Calculated properties

| Compound | Space group | System | Method | Remark | Result | expt. |
|---|---|---|---|---|---|---|
| Al$_2$Ga$_2$AsSb$_3$ | R3m, rhombohedral | uniaxial strain ε = -2.25% along [0001] | DFT-PBEsol | - | harmonic average of the effective mass of holes over crystal directions 0.108 m₀; ΔE vs. the undeformed cell 4.347 meV per atom; axial stress under uniaxial loading (tensile positive) -2.258 GPa | - |
| Ni$_2$Mn$_3$Si | Fd$\bar{3}$m, cubic | +1% (001) biaxial strain | DFT-PBEsol | - | density 7.007 g/cm³; average distance from each atom to its closest neighbor 2.376 Å; shortest Si nearest-neighbour distance 2.293 Å; longest Si bond length in the first coordination shell 2.311 Å; lattice strain perpendicular to the (001) planes -0.716 % | - |
| Re$_3$P | I$\bar{4}$2m, tetragonal | - | PET-OMat-S (machine-learned potential) | - | cell volume per atom 14.2 Å³ per atom | - |
| Sn$_3$Si$_5$ | P$\bar{4}$3m, cubic | uniaxial strain ε = -1.2% along [111] | MACE-MPA-0 (machine-learned potential) | without LO-TO splitting | highest Γ-point phonon frequency 372 cm-1 | - |
| K3NbO8 | I-42m | +2.4% biaxial strain in the (100) plane | DFT-PBEsol | - | ΔE vs. the undeformed cell 2.895 meV per atom; mean biaxial stress (tension positive) 1.430 GPa | - |
| cadmium metastannate | R32, rhombohedral | - | MACE-MPA-0+D3(BJ) (machine-learned potential) | - | K$_0$ 147 GPa | CdSnO3 (phase not stated): bulk modulus = 185 GPa |
| Mo$_4$S$_7$Se | Cm, monoclinic | - | MACE-MPA-0+D3(BJ) (machine-learned potential) | without LO-TO splitting | highest Γ-point phonon frequency 484 cm-1 | - |
| Mg$_2$AsI | R3m, rhombohedral | +3% (0001) biaxial strain | GW (G₀W₀@PBE) | - | computed band gap 1.56 eV | - |